First-principles data

According to PET-OMAD-S (machine-learned potential), tetragonal ZrZnAl₂ intermetallic (space group P4/mmm) (on the lattice of ZrAuAl2) (remark: without LO-TO splitting) has a highest-frequency Γ mode without LO–TO splitting of 303 cm-1.

In the lab, Sr3Al2As4 (monoclinic, C2/c) at ambient pressure shows a density of 4.259 g/cm³ (200 K, from X-ray cell). At the DFT-r2SCAN level, monoclinic strontium aluminum arsenide (Sr₃Al₂As₄) (space group C2/c) (at 1 GPa) shows a length of lattice vector a of 13.47 Å, a b-axis lattice constant of 10.42 Å, a cell parameter along the c axis of 6.793 Å, a density of 4.296 g/cm³, a mean NN distance of 2.665 Å and a minimum distance from Sr to its nearest neighbors of 3.054 Å.

According to DFT-HSE06, triclinic In₂MgSe₃S (space group P1) has a calculated bandgap energy of 2.40 eV.

According to r²SCAN+D3(BJ), alpha-mercury sulfide has a lowest q = 0 optical phonon frequency ν_opt (minus sign if imaginary) of 36.32 cm-1.

At the DFT-PBEsol level, GaAl4As5 (space group I-4) shows a formation enthalpy of -0.41 eV/atom.

At the MACE-MPA-0 (machine-learned potential) level, Cd6Te5Se (space group Cm) (+2.25% biaxial strain in the (010) plane) (remark: without LO-TO splitting) shows a highest-frequency Γ mode without LO–TO splitting of 153 cm-1.

At the WC level, tetragonal ordered Zr₀.₅Ti₀.₅Au₄ (space group P4/m) (remark: doubtful) shows a DOS within ~0.2 eV of EF of 0.525 states/eV per atom.

At the MN12-SX level, BaNiO3 (space group P63mc) shows a calculated bandgap energy of 3.45 eV.

At the DFT-r2SCAN level, Ga3Al2Bi3Sb2 (space group C2) (+2.4% biaxial strain in the (001) plane, other dimensions held) shows a mean NN distance of 2.732 Å, a minimum distance from Ga to its nearest neighbors of 2.705 Å and a maximum distance from Ga to its first-shell neighbors of 2.794 Å.

Experiment gives unstrained BeTe (F-43m) a band gap of 2.8 eV. At the DD-RSH-CAM level, B3 beryllium telluride (-1% uniaxial strain along [001]) shows a calculated bandgap energy of 2.77 eV.

At the AM05 level, tetragonal AgCdPO₄ (space group I4̄) shows a direction-averaged hole mass mh (harmonic mean) of 3.427 m_0.

In the lab, BaZnF4 (Cmc21) shows a refractive index of 1.499 (at 1060 nm, least principal value). At the r²SCAN+D3(BJ) level, orthorhombic barium zinc fluoride (BaZnF₄) (space group Cmcm) shows a ⟨ε∞⟩ of 2.448 and a directionally averaged long-wavelength refractive index of 1.565.

According to DFT-r2SCAN, trigonal scandium oxysulfide (Sc₂O₂S) (space group P3̄m1) (-4.5% uniaxial strain along [0001]) (remark: without LO-TO splitting) has a highest-frequency Γ mode without LO–TO splitting of 540 cm-1.

At the DFT-HSE06 level, tetragonal Zr₂Sn intermetallic (space group I4/mmm) shows a DOS within ~0.2 eV of EF of 0.385 states/eV per atom, an average Fermi velocity of 3.357 10⁵ m/s, a G_VRH of 63.52 GPa, a VRH Young's modulus of 160.7 GPa, an elastic stiffness c11 of 169.0 GPa and an elastic stiffness c12 of 104.4 GPa.

At the PBEsol+D3(BJ) level, tetragonal InRbF₂Cl₂ (space group P4/mmm) shows an energy at which optical absorption first reaches 10 per micrometre of 4.818 eV, a spectral reflectance at 589 nm of 7.128 %, a refractive index n (λ = 589 nm) of 1.728, an extinction coefficient k at 589 nm of 0.000, a refractive index n (λ = 193 nm) of 1.725 and an extinction coefficient k at 193 nm of 0.358.

According to DFT-HSE06, half-Heusler BiNiY (at 8 GPa) has a calculated bandgap energy of 0.36 eV.

At the MS2 level, tetragonal HgNa₂SiS₄ (space group I4̄2m) shows a V/N of 24.1 Å3/atom.

At the SevenNet-0 (machine-learned potential) level, cubic Ta₂WIr intermetallic (space group Fm3̄m) shows a formation enthalpy of -0.39 eV/atom.

At the HISS level, WAlO4 (space group Cmmm) shows a DOS within ~0.2 eV of EF of 0.049 states/eV per atom.

At the DFT-HSE06 level, tetragonal lanthanum manganese antimonide (La₃MnSb) (space group P4mm) shows a DOS within ~0.2 eV of EF of 0.440 states/eV per atom.

According to DFT-PBEsol, rhombohedral Al₂In₃N₄As (space group R3m) (-1% biaxial strain in the (10-10) plane) has a V/N of 15.4 Å3/atom.

According to r²SCAN+SOC, trigonal NbV₅ intermetallic (space group P3̄m1) has a DOS within ~0.2 eV of EF of 1.530 states/eV per atom.

At the DFT (LDA) level, monoclinic potassium silver zinc oxide (KAgZn₃O₄) (space group Cm) shows a V/N of 12.9 Å3/atom.

According to DFT-PBEsol, NiAlGe (space group F-43m) (+2.4% uniaxial strain along [110], other dimensions held) has a DOS within ~0.2 eV of EF of 0.349 states/eV per atom, an average Fermi velocity of 8.664 10⁵ m/s, an elastic strain energy of 5.383 meV/atom and an applied uniaxial stress (σ > 0 for tension) of 4.821 GPa.